Computed values

[r2SCAN+rVV10] CmSeI [Pmmn]: net magnetisation = 0.00 μB per formula unit
[r2SCAN+rVV10] NiBa2Sb2 [#12]: per-atom electron population of the occupied Sb(5p) states = 4.4, EF-referenced center of mass of the occupied Sb 5p partial DOS = -2.03 eV
[DFT (r2SCAN)] Al3Ir [#63]: formation energy = -0.7 eV atom⁻¹
[DFT (r2SCAN)] Ti2NbPd [P4/mmm]: shear elastic modulus = 53.1 GPa, tensile modulus = 143 GPa, Poisson ratio = 0.34, theoretical density = 7.47 g/cm3, K = 153 GPa, AU = 0.62
[r2SCAN+rVV10] Bi2Ba6NS [#225]: mean Bader charge on barium atoms = 1.21 e, mean Bader charge on bismuth atoms = -1.94 e, mean Bader charge on nitrogen atoms = -1.90 e, mean Bader charge on sulfur atoms = -1.51 e
[r2SCAN+rVV10] HgCu2SiTe2Se2 [#42]: density of states effective mass for electrons = 0.16 m0, effective density of states in the conduction band at 300 K = 1.5e+18 cm^-3, splitting between the lowest and second-lowest conduction bands = 1.86 eV, hole mass = 0.74 m0, mh* (DOS) = 1.3 m0, Nv at 300 K = 3.7e+19 cm^-3
[DFT (r2SCAN)] MgAl2B28 [P1]: cell volume per atom = 8 Å³ per atom
[DFT (r2SCAN)] Ca2MgPtAl3Ge2 [Amm2]: per-atom electron population of the occupied Ge(4p) states = 3.6, EF-referenced center of mass of the occupied Ge 4p partial DOS = -2.26 eV